Computed values

Task: estimate the LAK on r2SCAN geometries result for AlN (P63mc) with Ge on 1.39% of the Al sites (6.7×10²⁰ cm⁻³) (periodic array of neutral dopants, at the undoped r2SCAN lattice, no spin-orbit coupling) (remark: not checked against measurements).
Answer: mean energy of the majority-spin Ge p level in the conduction band (above the valence band edge) 6.03 eV, bottom of the majority-spin Ge p level in the conduction band (above the valence band edge) 5.89 eV, top of the majority-spin Ge p level in the conduction band (above the valence band edge) 6.09 eV, filling of the majority-spin Ge p level in the conduction band 0.0 % and share on Ge of the majority-spin Ge p level in the conduction band 31 %